[DD-PBE0 on HSE06 geometries] GaP, Ga-site Cr, charge 0, spin 3/2, about C3v symmetry, nucleus: P with 4 Ga at 2.35 to 2.36 Å, 5.9 Å from the atom with the most spin, mean of 3 alike (remark: the isotropic part lacks core polarization): isotropic component of the phosphorus-31 hyperfine tensor = 8.01 MHz, ³¹P dipolar HFC A_dip (A∥ = A_iso + 2A_dip) = 0.50 MHz